First-principles data

We ran rev-vdW-DF2 on ring-C6 adsorbed on Mo(321) (ring-C6: a ring of bare carbon atoms) and found that its total net Bader charge summed over the adsorbate atoms is -2.87 e, its ΔΦ_ads at an area of 1.11 nm² per adsorbate is 0.12 eV and its maximum harmonic vibrational wavenumber of the adsorbate is 1122 1/cm.